Compound; Symmetry; Method; Remark; ΔE_mix vs. Pmn21 ZrNbFe2P2 and Pmn21 ZrNbFe2As2 [meV per atom]
As3Fe4Nb2PZr2; No. 6; HSE06; doubtful: it includes the strain energy of another functional's geometry; 6.282